Relaxed structures from a DFT study of these cases:
- MoO2Cl2 adsorbed on a full inhibitor layer of aniline (bound by aniline → C6H6N* + H*; 2.7 per nm²) on bare NiSi(010), in the setting Pnma, whose b is the shortest axis
- the reaction MoO2Cl2 → MoOCl2* + O* at a full inhibitor layer of aniline (bound by aniline → C6H6N* + H*; 2.7 per nm²) on bare NiSi(010), in the setting Pnma, whose b is the shortest axis
- MoO2Cl2 adsorbed on a full inhibitor layer of aniline (bound by aniline → C6H6N* + H*; 2.7 per nm²), less one molecule per cell, on bare NiSi(010), in the setting Pnma, whose b is the shortest axis
- the reaction MoO2Cl2 → MoOCl2* + O* at a full inhibitor layer of aniline (bound by aniline → C6H6N* + H*; 2.7 per nm²), less one molecule per cell, on bare NiSi(010), in the setting Pnma, whose b is the shortest axis

They can include metastable forms and reference structures, such as a clean host or a free molecule. Learned potentials proposed many of the starting structures, and made any amorphous part.

A slab (C18Cl2H21MoN3Ni40O2Si40), relaxed in r2SCAN+rVV10 with the first 32 atoms held:
127
Lattice="10.1792 0 0 0 11.0949 0 0 0 25" pbc="T T F"
Si 4.181 0.468 6
Si 9.271 0.468 6
Si 1.636 2.305 6
Si 6.726 2.305 6
Ni 5.048 3.819 6
Ni 10.138 3.819 6
Ni 2.503 4.502 6
Ni 7.593 4.502 6
Si 4.181 6.016 6
Si 9.271 6.016 6
Si 1.636 7.853 6
Si 6.726 7.853 6
Ni 5.048 9.367 6
Ni 10.138 9.367 6
Ni 2.503 10.049 6
Ni 7.593 10.049 6
Ni 2.586 1.045 7.674
Ni 7.676 1.045 7.674
Ni 0.041 1.728 7.674
Ni 5.131 1.728 7.674
Si 3.453 3.242 7.674
Si 8.543 3.242 7.674
Si 0.908 5.079 7.674
Si 5.998 5.079 7.674
Ni 2.586 6.593 7.674
Ni 7.676 6.593 7.674
Ni 0.041 7.276 7.674
Ni 5.131 7.276 7.674
Si 3.453 8.79 7.674
Si 8.543 8.79 7.674
Si 0.908 10.626 7.674
Si 5.998 10.626 7.674
Si 1.634 2.41 9.244
Si 4.2 0.405 9.278
Si 9.24 0.38 9.274
Si 6.735 2.361 9.287
Ni 5.028 3.865 9.344
Ni 2.503 4.559 9.333
Si 1.653 7.846 9.341
Ni 5.032 9.324 9.321
Ni 10.129 9.314 9.327
Ni 2.49 10.016 9.334
Ni 10.123 3.864 9.383
Ni 7.569 4.533 9.395
Si 4.201 6.044 9.354
Si 9.257 6.035 9.383
Si 6.723 7.785 9.399
Ni 7.557 9.992 9.377
Ni 2.573 1.044 10.762
Ni 0.043 1.681 10.829
Ni 7.648 1.043 10.95
Ni 5.139 1.781 10.862
Si 8.53 3.149 10.968
Si 3.419 3.273 11.036
Ni 2.622 6.639 11.016
Si 8.568 8.684 11.026
Si 0.892 10.616 10.979
Si 5.912 10.671 10.981
Si 1.051 5.064 11.142
Si 5.941 5.104 11.121
Ni 0.101 7.218 11.064
Ni 5.107 7.276 11.085
Si 3.515 8.878 11.137
Ni 7.673 6.604 11.19
Si 1.611 2.139 12.442
Ni 10.111 3.712 12.419
Ni 7.594 4.415 12.44
Ni 7.531 10.056 12.35
Si 9.251 0.436 12.492
Si 4.11 0.679 12.491
Ni 10.071 9.388 12.544
Si 1.696 8.024 12.599
Ni 2.442 10.221 12.576
Si 6.744 2.249 12.654
Ni 5.002 3.708 12.659
Si 4.056 5.851 12.651
Si 6.587 7.993 12.743
Ni 4.99 9.663 12.727
Si 9.336 5.902 12.755
Ni 2.434 4.19 12.87
H 9.419 1.084 13.818
H 4.237 6.405 14.024
H 2.046 7.512 13.956
H 8.545 8.917 14.383
C 6.72 1.766 14.491
C 9.774 6.427 14.548
N 9.565 8.885 14.453
H 7.631 10.916 14.51
C 6.427 7.552 14.599
N 5.361 3.78 14.686
H 7.505 5.7 14.694
N 4.907 9.472 14.72
O 2.537 4.162 14.81
Cl 1.889 10.872 14.775
Mo 1.919 2.47 14.884
H 5.734 4.707 14.896
H 9.78 4.341 14.999
H 3.918 9.385 14.961
H 9.867 9.7 14.987
C 7.275 0.65 15.125
H 4.424 3.79 15.108
C 9.932 7.686 15.147
H 5.18 10.386 15.088
C 6.173 2.754 15.31
C 6.973 6.452 15.268
O 0.331 2.456 15.446
C 9.982 5.329 15.388
C 5.662 8.428 15.381
C 7.377 0.566 16.506
C 0.218 7.821 16.451
C 6.867 6.288 16.643
Cl 3.326 1.878 16.662
C 6.319 2.716 16.692
C 0.24 5.442 16.699
C 5.541 8.281 16.757
H 0.361 8.818 16.857
H 7.807 10.778 16.967
H 7.348 5.44 17.116
C 0.48 6.702 17.228
C 6.94 1.629 17.291
H 5.885 3.504 17.296
H 0.403 4.546 17.285
H 4.941 8.993 17.315
C 6.166 7.22 17.399
H 0.848 6.82 18.24
H 7.041 1.59 18.369
H 6.087 7.11 18.473

A slab (C18Cl2H21MoN3Ni40O2Si40), relaxed in r2SCAN+rVV10 with the first 32 atoms held:
127
Lattice="10.1792 0 0 0 11.0949 0 0 0 25" pbc="T T F"
Si 4.181 0.468 6
Si 9.271 0.468 6
Si 1.636 2.305 6
Si 6.726 2.305 6
Ni 5.048 3.819 6
Ni 10.138 3.819 6
Ni 2.503 4.502 6
Ni 7.593 4.502 6
Si 4.181 6.016 6
Si 9.271 6.016 6
Si 1.636 7.853 6
Si 6.726 7.853 6
Ni 5.048 9.367 6
Ni 10.138 9.367 6
Ni 2.503 10.049 6
Ni 7.593 10.049 6
Ni 2.586 1.045 7.674
Ni 7.676 1.045 7.674
Ni 0.041 1.728 7.674
Ni 5.131 1.728 7.674
Si 3.453 3.242 7.674
Si 8.543 3.242 7.674
Si 0.908 5.079 7.674
Si 5.998 5.079 7.674
Ni 2.586 6.593 7.674
Ni 7.676 6.593 7.674
Ni 0.041 7.276 7.674
Ni 5.131 7.276 7.674
Si 3.453 8.79 7.674
Si 8.543 8.79 7.674
Si 0.908 10.626 7.674
Si 5.998 10.626 7.674
Si 4.192 0.449 9.319
Si 9.251 0.407 9.29
Si 6.706 2.327 9.312
Si 1.665 2.351 9.303
Ni 5.033 3.835 9.342
Ni 10.128 3.831 9.349
Si 4.204 6.027 9.348
Si 1.65 7.871 9.326
Ni 5.028 9.345 9.326
Ni 10.13 9.34 9.325
Ni 2.515 4.516 9.361
Ni 7.565 4.515 9.374
Si 9.244 6.026 9.351
Si 6.726 7.816 9.374
Ni 2.497 10.044 9.351
Ni 7.563 10.017 9.358
Ni 2.599 1.046 10.938
Ni 0.07 1.691 10.864
Si 8.523 3.129 10.949
Ni 7.64 1.028 10.955
Ni 5.144 1.719 11.01
Si 3.483 3.196 11.043
Si 0.912 5.156 10.985
Ni 2.609 6.622 10.978
Ni 0.073 7.271 11.018
Si 8.561 8.731 11.015
Si 0.879 10.635 11.007
Si 5.936 10.635 10.996
Si 5.967 5.137 11.066
Ni 7.7 6.623 11.129
Ni 5.126 7.291 11.054
Si 3.467 8.826 11.093
Ni 10.103 3.781 12.345
Ni 7.622 4.459 12.397
Ni 7.53 10.031 12.402
Si 9.23 0.449 12.503
Ni 2.409 4.422 12.461
Si 4.174 0.505 12.634
Si 1.559 2.269 12.638
Si 6.76 2.329 12.647
Ni 5.039 3.837 12.612
Si 4.094 5.924 12.619
Si 1.657 7.971 12.572
Ni 10.059 9.394 12.58
Ni 4.998 9.476 12.639
Ni 2.41 10.158 12.606
Si 9.357 5.931 12.719
Si 6.645 7.909 12.723
H 9.307 1.197 13.774
H 2.027 7.471 13.921
H 4.127 6.469 14.013
O 4.083 1.093 14.18
H 8.555 8.798 14.417
C 6.709 1.803 14.465
C 9.891 6.352 14.511
N 9.574 8.807 14.495
O 2.212 10.262 14.518
H 7.679 10.975 14.47
N 5.195 3.716 14.638
H 7.575 5.549 14.633
C 6.48 7.401 14.556
Mo 2.198 0.926 14.667
N 4.932 9.295 14.657
H 0.008 4.241 14.832
H 3.94 9.24 14.898
H 4.236 3.526 14.954
H 5.424 4.642 15
H 5.237 10.21 15
C 7.191 0.646 15.078
C 9.998 7.601 15.148
H 9.824 9.62 15.066
C 7.015 6.283 15.206
C 6.016 2.703 15.277
C 0.099 5.234 15.27
C 5.661 8.237 15.325
Cl 0.199 0.768 15.98
Cl 2.736 2.55 16.31
C 7.063 0.426 16.442
C 0.343 7.721 16.431
C 0.595 5.34 16.561
C 6.828 6.057 16.564
C 5.95 2.541 16.655
C 5.46 8.026 16.684
H 0.435 8.711 16.868
H 7.451 10.608 16.882
H 7.281 5.188 17.027
H 0.881 4.444 17.096
C 0.735 6.596 17.139
C 6.485 1.403 17.244
H 4.816 8.701 17.238
H 5.418 3.271 17.254
C 6.063 6.944 17.313
H 1.136 6.7 18.14
H 6.417 1.264 18.316
H 5.915 6.782 18.374

A slab (C18Cl2H21MoN3Ni40O2Si40, net moment 0.9 μB), relaxed in r2SCAN+rVV10 with the first 32 atoms held:
127
Lattice="10.1792 0 0 0 11.0949 0 0 0 25" pbc="T T F"
Si 4.181 0.468 6
Si 9.271 0.468 6
Si 1.636 2.305 6
Si 6.726 2.305 6
Ni 5.048 3.819 6
Ni 10.138 3.819 6
Ni 2.503 4.502 6
Ni 7.593 4.502 6
Si 4.181 6.016 6
Si 9.271 6.016 6
Si 1.636 7.853 6
Si 6.726 7.853 6
Ni 5.048 9.367 6
Ni 10.138 9.367 6
Ni 2.503 10.049 6
Ni 7.593 10.049 6
Ni 2.586 1.045 7.674
Ni 7.676 1.045 7.674
Ni 0.041 1.728 7.674
Ni 5.131 1.728 7.674
Si 3.453 3.242 7.674
Si 8.543 3.242 7.674
Si 0.908 5.079 7.674
Si 5.998 5.079 7.674
Ni 2.586 6.593 7.674
Ni 7.676 6.593 7.674
Ni 0.041 7.276 7.674
Ni 5.131 7.276 7.674
Si 3.453 8.79 7.674
Si 8.543 8.79 7.674
Si 0.908 10.626 7.674
Si 5.998 10.626 7.674
Si 4.192 0.442 9.311
Si 9.254 0.405 9.288
Si 6.715 2.333 9.304
Si 1.662 2.355 9.299
Ni 5.034 3.838 9.344
Ni 10.125 3.832 9.347
Si 4.202 6.027 9.346
Si 9.245 6.025 9.35
Si 1.65 7.871 9.325
Ni 5.027 9.346 9.33
Ni 10.13 9.341 9.327
Ni 2.494 10.041 9.347
Ni 2.513 4.516 9.36
Ni 7.566 4.517 9.374
Si 6.726 7.818 9.372
Ni 7.563 10.017 9.357
Ni 2.596 1.038 10.92
Ni 7.646 1.027 10.944
Ni 0.069 1.692 10.859
Ni 5.151 1.724 10.979
Si 8.524 3.126 10.953
Si 3.475 3.179 11.037
Si 0.912 5.157 10.987
Ni 2.606 6.624 10.973
Ni 0.07 7.27 11.015
Ni 5.124 7.297 11.049
Si 8.559 8.729 11.015
Si 0.88 10.637 11.012
Si 5.936 10.648 10.996
Si 5.968 5.145 11.065
Ni 7.699 6.622 11.124
Si 3.459 8.825 11.099
Ni 10.111 3.775 12.344
Ni 2.415 4.415 12.446
Ni 7.618 4.455 12.397
Ni 7.531 10.035 12.398
Si 9.233 0.451 12.499
Si 4.15 0.519 12.604
Si 1.574 2.258 12.637
Si 6.748 2.322 12.634
Ni 5.036 3.835 12.594
Si 4.088 5.924 12.611
Si 1.648 7.963 12.577
Ni 10.056 9.392 12.579
Ni 4.996 9.488 12.632
Ni 2.399 10.147 12.611
Si 9.355 5.925 12.714
Si 6.641 7.914 12.713
H 9.322 1.198 13.771
H 2.012 7.45 13.921
H 4.127 6.465 14.005
O 4.008 1.141 14.118
C 6.68 1.789 14.448
H 8.547 8.782 14.407
C 9.88 6.343 14.508
C 6.475 7.4 14.542
N 9.565 8.796 14.493
O 2.245 10.241 14.547
H 7.664 10.967 14.454
N 5.156 3.694 14.623
H 7.551 5.535 14.61
N 4.941 9.304 14.648
Mo 2.153 0.892 14.75
H 10.173 4.23 14.825
H 4.196 3.484 14.917
H 3.948 9.254 14.888
H 5.365 4.619 15
H 5.249 10.217 14.994
C 7.166 0.634 15.06
C 9.99 7.59 15.144
H 9.804 9.609 15.069
C 6.997 6.273 15.186
C 5.983 2.685 15.261
C 0.09 5.223 15.263
C 5.663 8.241 15.313
Cl 0.119 0.711 16.017
C 7.037 0.411 16.425
Cl 2.723 2.457 16.426
C 0.341 7.71 16.425
C 6.807 6.043 16.543
C 5.922 2.525 16.639
C 0.594 5.328 16.552
C 5.46 8.027 16.671
H 0.434 8.699 16.863
H 7.429 10.595 16.863
H 7.25 5.168 17.003
H 0.883 4.431 17.085
C 0.737 6.583 17.129
C 6.458 1.386 17.226
H 5.39 3.254 17.239
H 4.823 8.706 17.228
C 6.051 6.936 17.296
H 1.144 6.686 18.129
H 6.391 1.247 18.298
H 5.902 6.771 18.356

A slab (C18Cl2H21MoN3Ni40O2Si40), relaxed in r2SCAN+rVV10 with the first 32 atoms held:
127
Lattice="10.1792 0 0 0 11.0949 0 0 0 25" pbc="T T F"
Si 4.181 0.468 6
Si 9.271 0.468 6
Si 1.636 2.305 6
Si 6.726 2.305 6
Ni 5.048 3.819 6
Ni 10.138 3.819 6
Ni 2.503 4.502 6
Ni 7.593 4.502 6
Si 4.181 6.016 6
Si 9.271 6.016 6
Si 1.636 7.853 6
Si 6.726 7.853 6
Ni 5.048 9.367 6
Ni 10.138 9.367 6
Ni 2.503 10.049 6
Ni 7.593 10.049 6
Ni 2.586 1.045 7.674
Ni 7.676 1.045 7.674
Ni 0.041 1.728 7.674
Ni 5.131 1.728 7.674
Si 3.453 3.242 7.674
Si 8.543 3.242 7.674
Si 0.908 5.079 7.674
Si 5.998 5.079 7.674
Ni 2.586 6.593 7.674
Ni 7.676 6.593 7.674
Ni 0.041 7.276 7.674
Ni 5.131 7.276 7.674
Si 3.453 8.79 7.674
Si 8.543 8.79 7.674
Si 0.908 10.626 7.674
Si 5.998 10.626 7.674
Si 4.187 0.415 9.302
Si 9.21 0.39 9.261
Si 6.744 2.344 9.318
Si 1.645 2.405 9.263
Ni 5.053 3.849 9.349
Ni 2.515 4.548 9.336
Si 1.634 7.84 9.338
Ni 5.056 9.324 9.318
Ni 10.115 9.319 9.314
Ni 10.108 3.858 9.356
Ni 7.572 4.532 9.376
Si 4.217 6.029 9.353
Si 9.244 6.047 9.371
Si 6.757 7.787 9.402
Ni 2.487 10.019 9.352
Ni 7.559 9.993 9.372
Ni 0.017 1.709 10.747
Ni 2.538 1.088 10.842
Ni 5.14 1.728 10.928
Si 0.811 10.682 10.93
Ni 7.664 1.066 10.991
Si 3.46 3.193 10.964
Si 8.521 3.193 11.004
Si 0.917 5.106 11.022
Ni 2.603 6.597 10.995
Si 3.521 8.756 11.019
Si 5.96 10.651 10.998
Si 6.03 5.099 11.131
Ni 0.082 7.244 11.067
Ni 5.164 7.264 11.061
Si 8.579 8.735 11.065
Ni 7.738 6.603 11.208
Ni 2.42 10.136 12.275
Ni 0.032 3.637 12.407
Ni 7.568 10.1 12.421
Si 4.06 0.537 12.508
Ni 2.438 4.351 12.468
Si 9.319 0.573 12.557
Ni 4.991 3.802 12.6
Ni 7.619 4.388 12.576
Si 4.095 5.893 12.609
Si 1.703 8.043 12.591
Ni 4.954 9.545 12.642
Ni 10.075 9.475 12.619
Si 6.644 2.254 12.674
Si 6.627 7.982 12.719
Si 9.436 5.825 12.78
Si 1.968 2.125 12.945
O 3.315 1.376 13.736
H 2.22 7.553 13.897
H 8.77 1.293 14.016
H 4.123 6.411 14.008
H 8.432 8.534 14.309
C 6.341 1.566 14.426
C 0.028 6.427 14.448
N 9.418 8.761 14.429
H 7.442 10.801 14.408
C 6.417 7.408 14.533
N 4.877 3.515 14.625
H 1.038 4.543 14.641
H 7.72 5.685 14.634
N 4.671 9.139 14.608
Mo 0.164 1.555 14.713
H 3.682 8.894 14.697
H 3.886 3.458 14.884
C 6.845 0.4 15.012
H 5.237 4.376 15.042
H 9.49 9.6 15.008
C 0.92 5.535 15.058
C 10.124 7.695 15.054
H 4.789 10.029 15.095
C 5.53 2.369 15.227
C 7.007 6.308 15.169
C 5.456 8.112 15.272
O 0.276 0.047 15.457
Cl 8.932 3.222 15.614
Cl 1.894 2.576 16.099
C 1.681 5.859 16.172
C 0.659 8.017 16.205
C 6.612 0.079 16.341
C 6.699 5.953 16.477
C 5.288 2.071 16.563
H 2.353 5.119 16.585
C 5.153 7.785 16.587
H 0.552 9.011 16.625
C 1.535 7.103 16.765
H 7.032 10.267 16.762
H 7.185 5.093 16.923
C 5.844 0.933 17.128
H 4.644 2.719 17.147
H 4.401 8.362 17.116
C 5.779 6.707 17.199
H 2.092 7.361 17.658
H 5.663 0.702 18.17
H 5.538 6.447 18.223

A slab (C18Cl2H21MoN3Ni40O2Si40), relaxed in r2SCAN+rVV10 with the first 32 atoms held:
127
Lattice="10.1792 0 0 0 11.0949 0 0 0 25" pbc="T T F"
Si 4.181 0.468 6
Si 9.271 0.468 6
Si 1.636 2.305 6
Si 6.726 2.305 6
Ni 5.048 3.819 6
Ni 10.138 3.819 6
Ni 2.503 4.502 6
Ni 7.593 4.502 6
Si 4.181 6.016 6
Si 9.271 6.016 6
Si 1.636 7.853 6
Si 6.726 7.853 6
Ni 5.048 9.367 6
Ni 10.138 9.367 6
Ni 2.503 10.049 6
Ni 7.593 10.049 6
Ni 2.586 1.045 7.674
Ni 7.676 1.045 7.674
Ni 0.041 1.728 7.674
Ni 5.131 1.728 7.674
Si 3.453 3.242 7.674
Si 8.543 3.242 7.674
Si 0.908 5.079 7.674
Si 5.998 5.079 7.674
Ni 2.586 6.593 7.674
Ni 7.676 6.593 7.674
Ni 0.041 7.276 7.674
Ni 5.131 7.276 7.674
Si 3.453 8.79 7.674
Si 8.543 8.79 7.674
Si 0.908 10.626 7.674
Si 5.998 10.626 7.674
Si 4.187 0.417 9.3
Si 9.217 0.422 9.287
Si 6.757 2.341 9.329
Si 1.639 2.385 9.276
Ni 5.055 3.84 9.347
Ni 10.108 3.843 9.33
Si 4.2 6.017 9.349
Si 1.637 7.837 9.337
Ni 5.055 9.326 9.323
Ni 10.121 9.33 9.307
Ni 2.496 4.533 9.352
Ni 7.574 4.531 9.372
Si 9.25 6.031 9.363
Si 6.753 7.79 9.398
Ni 2.491 10.018 9.351
Ni 7.567 10.007 9.372
Ni 0.028 1.735 10.815
Ni 2.551 1.081 10.863
Ni 5.148 1.73 10.923
Si 0.822 10.673 10.933
Ni 7.686 1.088 11.03
Si 3.466 3.191 10.965
Si 8.557 3.24 11.014
Ni 2.574 6.567 11.001
Ni 0.082 7.234 11.039
Si 3.51 8.739 11.015
Si 8.585 8.731 11.037
Si 5.97 10.664 10.995
Si 0.868 5.03 11.079
Si 6.024 5.09 11.126
Ni 5.154 7.251 11.054
Ni 7.728 6.605 11.205
Ni 2.43 10.13 12.281
Ni 7.564 10.074 12.405
Si 4.089 0.523 12.513
Ni 2.428 4.305 12.491
Si 9.335 0.494 12.556
Ni 4.988 3.805 12.609
Ni 7.608 4.417 12.593
Si 4.07 5.88 12.602
Si 1.704 8.029 12.581
Ni 10.07 9.433 12.6
Ni 4.961 9.532 12.624
Si 6.63 2.259 12.669
Ni 10.124 3.696 12.656
Si 6.62 7.968 12.715
Si 9.422 5.93 12.759
Si 2.021 2.045 12.96
O 3.412 1.378 13.766
H 2.236 7.583 13.897
H 4.107 6.401 14.001
H 8.922 0.969 14.127
H 8.412 8.56 14.34
C 6.358 1.6 14.441
C 0.053 6.47 14.438
N 9.402 8.78 14.444
H 7.38 10.794 14.406
C 6.408 7.419 14.538
N 4.9 3.553 14.643
H 1.173 4.633 14.569
N 4.654 9.137 14.594
Mo 0.325 1.457 14.682
H 7.739 5.73 14.658
H 3.669 8.866 14.656
Cl 9.047 3.364 14.761
H 3.91 3.477 14.892
C 6.838 0.423 15.024
C 0.991 5.602 15.019
H 9.5 9.628 15.005
H 5.236 4.427 15.052
C 10.118 7.722 15.069
H 4.733 10.028 15.086
C 7.018 6.341 15.192
C 5.572 2.421 15.251
C 5.448 8.127 15.272
O 0.55 11.023 15.388
C 1.741 5.926 16.14
Cl 1.829 2.627 16.152
C 0.635 8.039 16.234
C 6.617 0.112 16.36
H 2.454 5.208 16.523
C 6.726 6.007 16.509
C 5.35 2.14 16.594
C 5.159 7.822 16.597
H 0.497 9.018 16.674
C 1.542 7.143 16.772
H 7.01 10.286 16.775
H 7.229 5.163 16.969
H 4.407 8.401 17.121
C 5.888 0.99 17.157
H 4.723 2.8 17.181
C 5.803 6.763 17.224
H 2.088 7.397 17.674
H 5.716 0.767 18.203
H 5.574 6.521 18.255

A slab (C18H21N3Ni40Si40), relaxed in r2SCAN+rVV10 with the first 32 atoms held:
122
Lattice="10.1792 0 0 0 11.0949 0 0 0 25" pbc="T T F"
Si 4.181 0.468 6
Si 9.271 0.468 6
Si 1.636 2.305 6
Si 6.726 2.305 6
Ni 5.048 3.819 6
Ni 10.138 3.819 6
Ni 2.503 4.502 6
Ni 7.593 4.502 6
Si 4.181 6.016 6
Si 9.271 6.016 6
Si 1.636 7.853 6
Si 6.726 7.853 6
Ni 5.048 9.367 6
Ni 10.138 9.367 6
Ni 2.503 10.049 6
Ni 7.593 10.049 6
Ni 2.586 1.045 7.674
Ni 7.676 1.045 7.674
Ni 0.041 1.728 7.674
Ni 5.131 1.728 7.674
Si 3.453 3.242 7.674
Si 8.543 3.242 7.674
Si 0.908 5.079 7.674
Si 5.998 5.079 7.674
Ni 2.586 6.593 7.674
Ni 7.676 6.593 7.674
Ni 0.041 7.276 7.674
Ni 5.131 7.276 7.674
Si 3.453 8.79 7.674
Si 8.543 8.79 7.674
Si 0.908 10.626 7.674
Si 5.998 10.626 7.674
Si 1.603 2.41 9.247
Si 4.23 0.396 9.291
Si 9.219 0.41 9.295
Si 6.741 2.314 9.327
Ni 5.061 3.837 9.324
Ni 2.509 4.552 9.341
Si 1.636 7.851 9.334
Ni 5.053 9.319 9.313
Ni 10.113 9.325 9.32
Ni 10.094 3.861 9.372
Ni 7.571 4.519 9.389
Si 4.213 6.036 9.35
Si 9.232 6.066 9.378
Si 6.745 7.796 9.395
Ni 2.492 10.009 9.361
Ni 7.561 10.004 9.393
Ni 2.556 1.031 10.701
Ni 0.029 1.677 10.88
Si 3.504 3.176 10.916
Ni 7.654 1.042 11.048
Ni 5.17 1.717 10.955
Si 8.506 3.151 10.992
Si 0.908 5.18 10.997
Ni 2.616 6.642 11.004
Si 0.812 10.633 10.962
Si 5.925 10.625 11.027
Si 5.984 5.098 11.098
Ni 0.075 7.283 11.078
Ni 5.149 7.274 11.072
Si 8.569 8.743 11.064
Si 3.544 8.821 11.072
Ni 7.695 6.619 11.192
Ni 10.165 3.723 12.327
Ni 2.46 4.391 12.37
Ni 7.537 10.056 12.449
Ni 2.424 10.197 12.38
Si 4.018 0.612 12.52
Si 1.722 2.241 12.466
Ni 7.592 4.414 12.502
Si 9.281 0.461 12.61
Ni 4.973 3.773 12.592
Si 4.099 5.901 12.606
Si 1.7 8.042 12.608
Ni 10.09 9.425 12.63
Si 6.703 2.295 12.723
Si 9.371 5.863 12.735
Si 6.606 7.97 12.747
Ni 4.955 9.581 12.734
H 9.432 1.13 13.948
H 2.089 7.493 13.943
H 4.121 6.384 14.021
H 8.524 8.604 14.313
C 6.402 1.657 14.511
H 7.563 5.546 14.548
C 9.951 6.283 14.521
C 6.382 7.35 14.549
N 9.516 8.705 14.539
N 4.789 3.491 14.62
H 7.68 11.023 14.581
N 4.706 9.133 14.695
H 3.793 3.481 14.829
H 0.227 4.203 14.78
H 3.711 8.912 14.766
H 5.155 4.368 14.999
C 6.962 0.535 15.133
C 6.916 6.195 15.136
C 5.443 2.364 15.248
C 0.291 5.19 15.233
C 10.022 7.53 15.168
H 9.602 9.505 15.158
H 4.846 10.015 15.188
C 5.465 8.07 15.327
C 6.594 0.134 16.412
C 6.621 5.819 16.441
C 0.455 7.67 16.412
C 5.058 1.973 16.526
C 0.901 5.318 16.474
C 5.167 7.715 16.637
H 7.038 10.34 16.848
H 7.069 4.921 16.853
H 0.507 8.655 16.867
H 1.297 4.442 16.975
C 5.637 0.857 17.117
H 4.297 2.543 17.051
C 0.999 6.573 17.062
C 5.757 6.595 17.208
H 4.44 8.3 17.193
H 1.476 6.697 18.028
H 5.338 0.551 18.112
H 5.525 6.317 18.229

A slab (C12Cl2H14MoN2Ni40O2Si40), relaxed in r2SCAN+rVV10 with the first 32 atoms held:
113
Lattice="10.1792 0 0 0 11.0949 0 0 0 25" pbc="T T F"
Si 4.181 0.468 6
Si 9.271 0.468 6
Si 1.636 2.305 6
Si 6.726 2.305 6
Ni 5.048 3.819 6
Ni 10.138 3.819 6
Ni 2.503 4.502 6
Ni 7.593 4.502 6
Si 4.181 6.016 6
Si 9.271 6.016 6
Si 1.636 7.853 6
Si 6.726 7.853 6
Ni 5.048 9.367 6
Ni 10.138 9.367 6
Ni 2.503 10.049 6
Ni 7.593 10.049 6
Ni 2.586 1.045 7.674
Ni 7.676 1.045 7.674
Ni 0.041 1.728 7.674
Ni 5.131 1.728 7.674
Si 3.453 3.242 7.674
Si 8.543 3.242 7.674
Si 0.908 5.079 7.674
Si 5.998 5.079 7.674
Ni 2.586 6.593 7.674
Ni 7.676 6.593 7.674
Ni 0.041 7.276 7.674
Ni 5.131 7.276 7.674
Si 3.453 8.79 7.674
Si 8.543 8.79 7.674
Si 0.908 10.626 7.674
Si 5.998 10.626 7.674
Si 4.195 0.323 9.217
Si 6.747 2.417 9.234
Si 1.575 2.456 9.221
Si 9.265 0.352 9.255
Ni 5.042 3.89 9.349
Ni 2.502 4.586 9.34
Ni 5.05 9.273 9.314
Ni 10.124 9.289 9.327
Ni 10.081 3.907 9.39
Ni 7.564 4.579 9.363
Si 4.216 6.064 9.381
Si 9.238 6.108 9.413
Si 6.745 7.738 9.449
Si 1.653 7.809 9.367
Ni 7.564 9.95 9.394
Ni 2.479 9.966 9.373
Ni 2.54 1.05 10.6
Ni 5.118 1.742 10.712
Ni 7.68 1.028 10.78
Ni 0 1.671 10.86
Si 3.44 3.198 10.906
Si 8.474 3.208 10.975
Si 0.815 10.627 10.957
Si 5.891 10.663 10.951
Si 0.947 5.184 11.062
Ni 2.648 6.65 11.088
Ni 0.098 7.3 11.128
Si 8.564 8.731 11.128
Ni 5.153 7.203 11.15
Si 3.611 8.866 11.154
Si 6.067 4.958 11.266
Ni 7.683 6.585 11.319
Ni 0.02 3.675 12.302
Si 6.658 2.11 12.391
Ni 7.508 10.169 12.366
Ni 2.454 10.357 12.391
Si 4.05 0.842 12.486
Si 1.705 2.098 12.471
Ni 2.443 4.296 12.493
Si 9.226 0.528 12.626
Si 1.753 8.164 12.65
Ni 4.9 3.5 12.657
Si 4.138 5.753 12.693
Ni 10.081 9.5 12.675
Ni 7.651 4.22 12.804
Si 9.401 5.829 12.79
Si 6.549 8.119 12.797
Ni 4.952 9.814 12.774
H 2.246 7.632 13.954
O 8.961 1.305 14.06
H 4.324 6.262 14.081
H 8.498 8.543 14.366
C 10.107 6.336 14.495
N 9.488 8.735 14.523
Mo 7.387 2.305 14.654
O 8.025 3.922 14.742
H 0.62 4.313 14.718
C 6.373 7.696 14.652
H 7.632 5.967 14.789
N 4.844 9.613 14.762
Cl 5.069 2.975 15.093
C 0.638 5.313 15.146
C 10.125 7.598 15.119
H 3.872 9.685 15.055
H 5.311 10.459 15.107
H 9.51 9.525 15.163
C 6.937 6.601 15.31
C 5.462 8.464 15.389
Cl 7.109 0.627 16.305
C 1.374 5.525 16.303
C 0.654 7.81 16.299
C 6.598 6.262 16.612
H 1.932 4.708 16.745
C 5.113 8.141 16.692
H 0.644 8.799 16.749
C 1.382 6.786 16.884
H 7.045 5.384 17.064
H 4.397 8.763 17.22
C 5.674 7.029 17.307
H 1.944 6.971 17.792
H 5.389 6.769 18.32
